When orthorhombic RuScNOF6 (Aea2) is calculated with optB86b-vdW, the magnetic moment is 0.0 μB per atom.

When tetragonal Pd2RbP2 (P4/mmm) is calculated with r²SCAN, the volume is 23 Å³ per atom.

When a (100) slab of cubic Mn3CaO4 (Pm-3m) is calculated with r2SCAN+U, the surface energy is 0.8 J/m².

We ran GGA-PBEsol on a (331) slab of cubic GeAs (Fm-3m) and found that its surface energy is 0.7 J/m².

When monoclinic TiCuGdLaO6 (P21) is calculated with r2SCAN+U, the shear modulus is 70 GPa and the Young's modulus is 181 GPa.

When GdYH2O2 (P-4m2) is calculated with HSE, the theoretical band gap is 4.7 eV.

When MgAl2As2S (Cmc21) is calculated with HSE, the formation energy is -0.9 eV per atom.

We ran r2SCAN+U on Ti2V3O10 (Pmn21) and found that its lowest optical vibration at Γ is 84 cm⁻¹.

When rhombohedral Ga5Sc2O10 (R-3m) is calculated with GGA-PBEsol, the magnetic moment is 0.0 μB per atom.

We ran linear response in r2SCAN on tetragonal Pd4S (P-421c) and found that its electron-phonon coupling λ is 0.36.

We ran Boltzmann equation in the hybrid HSE06, with Ga's mass set to 100 on rhombohedral GaZnON (R3m) (temperature: 300, grain: 20, mass of: Ga, mass: 100.0) and found that its mean lattice thermal conductivity at 300 K by the Boltzmann equation in HSE06, with one element's mass changed is 62.96 W/(m K), its lattice thermal conductivity in its best direction at 300 K by the Boltzmann equation in HSE06, with one element's mass changed is 64.35 W/(m K), its lattice thermal conductivity in its worst direction at 300 K by the Boltzmann equation in HSE06, with one element's mass changed is 60.19 W/(m K), its ratio of the best direction's lattice thermal conductivity to the worst's at 300 K by the Boltzmann equation in HSE06, with one element's mass changed is 1.07, its mean lattice thermal conductivity with one isotope of each element at 300 K by the Boltzmann equation in HSE06, with one element's mass changed is 68.65 W/(m K) and its mean width of the phonons, as a share of their frequency, at 300 K by the Boltzmann equation in HSE06, with one element's mass changed is 0.70 %.

When La2Cu2O5 (Pnma) (double counting: fixed, kelvin: 600) is calculated with r2SCAN+DMFT at 600 K with a fixed double counting, the magnetic ions' share of the states at the poorer edge of the gap by DMFT, taken as 0 if there is no gap or a wide band sets it is 0.00 %.

We ran the bands' velocities (r2SCAN, with PBEsol's spin-orbit correction) on rhombohedral Th3YC2As2 (R3m) and found that its plasma energy in r2SCAN, with any correction for spin-orbit coupling is 2.51 eV.

We ran r²SCAN on rhombohedral PdLiH3 (R-3c) and found that its formation energy is -0.3 eV per atom.

We ran r²SCAN on hexagonal RuNbSi (P-62m) and found that its formation energy is -0.7 eV per atom.

We ran PBEsol, with the gap widened to HSE06's on delafossite AgAlO2 (R-3m) (carriers: electrons) and found that its electronic permittivity with the gap widened to HSE06's is 5.1 and its static permittivity with the gap widened to HSE06's is 9.6.